We ran BLYP on a neutral Mn vacancy in AuMnSn (F-43m) (24-atom cell, from the pure elements) (remark: doubtful: it includes the strain energy of another functional's geometry) and found that its ΔEf is -0.1 eV.

When Va_Cd^0 in CdZnS2 (R3m) (28-atom cell, from the pure elements) is calculated with PBE (remark: doubtful: it includes the strain energy of another functional's geometry), the ΔEf is 3.3 eV.

We ran LDA on O_i^0 in NaLi3S2 (Fd-3m) (24-atom cell, from the pure elements) and found that its ΔEf is -0.1 eV.

We ran LDA on Ga_Al^0 in Ga3AlAs2Bi2 (P3m1) (32-atom cell, from the pure elements) (remark: doubtful: it includes the strain energy of another functional's geometry) and found that its ΔEf is 0.2 eV.

When O_i^0 in α-PbO2-type GeO2 (Pbcn) (24-atom cell, O-rich) is calculated with PBEsol, the ΔEf is 4.0 eV.

When Mg_i^0 in MgZn2S2Se (P3m1) (24-atom cell, from the pure elements) is calculated with revTPSS (remark: doubtful: it includes the strain energy of another functional's geometry), the ΔEf is 1.6 eV.

We ran r2SCAN on a neutral Ge vacancy (5-fold site) in LaTiGe2 (Cmcm) (32-atom cell, from the pure elements) (remark: doubtful: it includes the strain energy of another functional's geometry) and found that its ΔEf is 3.1 eV.

We ran PBEsol on Va_O^0 (site 6 of 6) in MgZnO2 (P3m1) (36-atom cell, from the pure elements) and found that its ΔEf is 4.4 eV.

When Va_Sb^0 in cubic Li3Sb (32-atom cell, Li-rich) is calculated with LDA, the ΔEf is 1.0 eV.

We ran PBEsol on Va_Cr^0 in CrMnO4 (Cmmm) (24-atom cell, from the pure elements) and found that its ΔEf is 6.5 eV.

When a neutral Y interstitial in BiYO2Te (I4mm) (25-atom cell, from the pure elements) is calculated with PBE (remark: doubtful: it includes the strain energy of another functional's geometry), the ΔEf is 1.6 eV.

When I_i^0 in cubic TlI (32-atom cell, I-rich) is calculated with LDA, the ΔEf is 1.1 eV.

When Va_Li^0 (11-fold site) in Li2Sr2CTe (Pmn2_1) (24-atom cell, from the pure elements) is calculated with revPBE (remark: doubtful: it includes the strain energy of another functional's geometry), the ΔEf is 0.9 eV.

We ran PBEsol on Va_O^0 (next to 1 Mg and 2 Si) in MgZnSi2O6 (R3) (40-atom cell, from the pure elements) and found that its ΔEf is 6.5 eV.

We ran PBE on Va_O^0 (4-fold site) in Bi2RuFeO6 (R3) (30-atom cell, from the pure elements) (remark: not the ground state; doubtful) and found that its ΔEf is 3.0 eV.

We ran r2SCAN+rVV10 on S_W^0 in WMoS2Se2 (Cm) (36-atom cell, from the pure elements) (remark: doubtful: it includes the strain energy of another functional's geometry) and found that its ΔEf is 6.3 eV.

We ran r2SCAN+rVV10 on a neutral Te vacancy (site 1 of 4) in ZrMoTe4 (P21/m) (24-atom cell, from the pure elements) and found that its ΔEf is 3.3 eV.

When In_Al^0 (site 1 of 2) in ScInAl2N4 (P2/m) (32-atom cell, from the pure elements) is calculated with PBE, the ΔEf is 4.0 eV.

We ran r2SCAN on H_i^0 in In3AlGa2P3As3 (P31m) (36-atom cell, from the pure elements) (remark: doubtful: it includes the strain energy of another functional's geometry) and found that its ΔEf is 1.5 eV.

When Si_Ge^0 in Sn2GeSiO8 (P2/m) (48-atom cell, from the pure elements) is calculated with PBEsol (remark: doubtful), the ΔEf is -2.6 eV.

We ran SevenNet-l3i5 (machine-learned potential) on Va_Pb^0 in Pb2AlNbO6 (P4/mmm) (30-atom cell, from the pure elements) and found that its ΔEf is 3.6 eV.

We ran PBE on Va_Ge^0 (next to 4 Si) in SiGe (I-4m2) (30-atom cell, Si-rich) and found that its ΔEf is 3.5 eV.

When C_Si^0 (site 1 of 2) in Ge3Si2C (P3m1) (24-atom cell, from the pure elements) is calculated with PBE, the ΔEf is 1.3 eV.

We ran PBEsol on a neutral Hf-on-Co antisite (6-fold site) in Hf4Co7Ge6 (Im-3m) (34-atom cell, from the pure elements) (remark: doubtful) and found that its ΔEf is 1.5 eV.